Computed values

[LC-ωPBE-D3(BJ)/SMD//B3LYP-D4] wet-chemical Ge-H bond oxidation by aqueous H2O2 in a Ge(SiH3)F2-H cluster representing SiGe, 3 further explicit waters, etchant at 1 mol/L, multistep oxidation (remark: this method missed its lab check; the change with temperature is unreliable; ωB97M-V's barriers for Ge and SiGe are far above those from measured etch rates): log10 of the reaction rate per bond in 1/s from the Eyring equation at 80 °C with 1 M etchant = -11.4
[r²SCAN-D4/SMD//B3LYP-D4] SiH2(SiH3)-SiH3 + H2O (F⁻-assisted aqueous Si–Si cleavage, Si cluster model), 3 further explicit waters, etchant at 1 mol/L, direct path with no adduct (remark: this method missed its lab check; the change with temperature is unreliable; rough, as its top isn't a saddle): log10 of the reaction rate per bond in 1/s from the Eyring equation at 80 °C with 1 M etchant = -5.7
[LC-ωPBE-D3(BJ)/SMD//B3LYP-D4] Si–H bond-breaking step for Si(OSiH3)3-H + HCl in aqueous solution (Si native oxide cluster model), 3 further explicit waters, etchant at 1 mol/L, its parts already together, direct path with no adduct (remark: this method missed its lab check; the change with temperature is unreliable): common logarithm of the transition-state theory (TST) rate per bond per second with 1 molar pre-associated etchant at 80 °C = -7.9
[ωB97M-V/C-PCM//B3LYP-D4] Si nitride Si-N bond cleavage by H2PO4⁻ (Si(NH2)3-NHSiH3 cluster, aqueous phase), 3 further explicit waters, etchant at 1 mol/L, associative path (remark: this method missed its lab check; the change with temperature is unreliable; probably overstates the barrier, as another protonated group would leave first; ωB97M-V's Si-N barriers are far below those from measured etch rates): log10 of the reaction rate per bond in 1/s from the Eyring equation at 80 °C with 1 M etchant = 4.6, log10 of the reaction rate per bond in 1/s from the Eyring equation at 160 °C with 1 M etchant = 4.2
[PBE0-D3(BJ)/SMD//B3LYP-D4] aqueous cleavage of the Si-O bond of Si(CH3)2-O in the ring Si(CH3)2O(SiH2O)2 (a cluster model of a low-k organosilicate) by water, 3 further explicit waters, in pure water, direct path with no adduct (remark: this method missed its lab check; the change with temperature is unreliable): log10 of the Eyring rate constant per bond (s⁻¹) in pure water at 80 °C = -7.8, log10 of the Eyring rate constant per bond (s⁻¹) in pure water at 160 °C = -5.5
[PBE0-D3(BJ)/SMD//B3LYP-D4] Ge-Si bond oxidation in SiGe (modeled as a GeH(GeH3)(SiH3)-SiH3 cluster) by peracetic acid (PAA) in aqueous solution, 3 further explicit waters, etchant at 1 mol/L, one-step oxidation (remark: this method missed its lab check; the change with temperature is unreliable; ωB97M-V's barriers for Ge and SiGe are far above those from measured etch rates): log10 of the reaction rate per bond in 1/s from the Eyring equation at 80 °C with 1 M etchant = -3.1
[ωB97M-V/C-PCM//B3LYP-D4] the aqueous cleavage of the Ge-Sn bond of Ge(OH)3-SnH3 (a cluster model of GeSn) by OH⁻, 3 further explicit waters, etchant at 1 mol/L, associative path (remark: this method missed its lab check; the change with temperature is unreliable): log10 of the reaction rate per bond in 1/s from the Eyring equation at 80 °C with 1 M etchant = 2.8
[LC-ωPBE-D3(BJ)/SMD//B3LYP-D4] Ge(SiH3)(OH)2–SiH3 + H2O (aqueous Ge–Si cleavage assisted by NH3, SiGe cluster model), 3 further explicit waters, etchant at 1 mol/L, associative path (remark: this method missed its lab check; the change with temperature is unreliable; ωB97M-V's barriers for Ge and SiGe are far above those from measured etch rates): log10 of the reaction rate per bond in 1/s from the Eyring equation at 80 °C with 1 M etchant = -6.2
[LC-ωPBE-D3(BJ)/SMD//B3LYP-D4] H3PO4-mediated Si–N bond scission in the SiBN model cluster Si(OH)3-NHBH2 in water, 3 further explicit waters, etchant at 1 mol/L, direct path with no adduct (remark: this method missed its lab check; the change with temperature is unreliable; ωB97M-V's Si-N barriers are far below those from measured etch rates): log10 of the reaction rate per bond in 1/s from the Eyring equation at 80 °C with 1 M etchant = -4.0, log10 of the reaction rate per bond in 1/s from the Eyring equation at 160 °C with 1 M etchant = -2.7
[ωB97M-V/C-PCM//B3LYP-D4] neutral hydrolysis of the Si–C bond of the SiC or SiCO model cluster SiF3-CH2CH2SiH3 in water, 3 further explicit waters, in pure water, associative path (remark: this method missed its lab check; the change with temperature is unreliable): log10 of the Eyring rate constant per bond (s⁻¹) in pure water at 80 °C = -11.5, log10 of the Eyring rate constant per bond (s⁻¹) in pure water at 160 °C = -8.6
[ωB97M-V/C-PCM//B3LYP-D4] aqueous cleavage of the Si-O bond of Si(OH)2(O⁻)-OSiH3 (a cluster model of SiO2 in an alkali) by water, 3 further explicit waters, in pure water, associative path (remark: this method missed its lab check; the change with temperature is unreliable): log10 of the Eyring rate constant per bond (s⁻¹) in pure water at 80 °C = 5.3, log10 of the Eyring rate constant per bond (s⁻¹) in pure water at 160 °C = 6.6
[PBE0-D3(BJ)/SMD//B3LYP-D4] aqueous Si-Ge scission with NH2O⁻ as the etching species (Si(GeH3)(OH)2-GeH3 cluster for SiGe), 3 further explicit waters, etchant at 1 mol/L, associative path (remark: this method missed its lab check; the change with temperature is unreliable; ωB97M-V's barriers for Ge and SiGe are far above those from measured etch rates): log10 of the reaction rate per bond in 1/s from the Eyring equation at 80 °C with 1 M etchant = 6.1
[PBE0-D3(BJ)/SMD//B3LYP-D4] the aqueous cleavage of the Si-F bond of Si(OSiH3)3-F (a cluster model of fluorinated SiO2) by water (helped by NH4⁺), 3 further explicit waters, etchant at 1 mol/L, associative path (remark: this method missed its lab check; the change with temperature is unreliable): log10 of the reaction rate per bond in 1/s from the Eyring equation at 80 °C with 1 M etchant = -1.4
[ωB97M-V/C-PCM//B3LYP-D4] the aqueous cleavage of the Si-N bond of Si(OH)3-NHSiH3 (a cluster model of silicon nitride) by HF with H3O⁺, 3 further explicit waters, etchant at 1 mol/L, its parts already together, associative path (remark: this method missed its lab check; the change with temperature is unreliable; ωB97M-V's Si-N barriers are far below those from measured etch rates): common logarithm of the transition-state theory (TST) rate per bond per second with 1 molar pre-associated etchant at 80 °C = 8.1
[DLPNO-CCSD(T)/CBS//B3LYP-D4 plus ωB97M-V/SMD solvation] F⁻-assisted hydrolysis of the Si–N bond in the silicon nitride cluster model Si(OH)3-NH2 in aqueous solution, 3 further explicit waters, etchant at 1 mol/L, associative path (remark: this method missed its lab check; the change with temperature is unreliable; a lower path may exist; ωB97M-V's Si-N barriers are far below those from measured etch rates): log10 of the reaction rate per bond in 1/s from the Eyring equation at 80 °C with 1 M etchant = 2.3
[PBE0-D3(BJ)/SMD//B3LYP-D4] the aqueous cleavage of the Si-O bond of Si(OSi(OH)3)2(OH)-OSi(OH)3 (a cluster model of SiO2) by acid hydrolysis with H3O⁺, 3 further explicit waters, etchant at 1 mol/L, associative path (remark: this method missed its lab check; the change with temperature is unreliable; probably too high, as the hydronium must stay beside the bond): log10 of the reaction rate per bond in 1/s from the Eyring equation at 80 °C with 1 M etchant = -3.4, log10 of the reaction rate per bond in 1/s from the Eyring equation at 160 °C with 1 M etchant = -2.6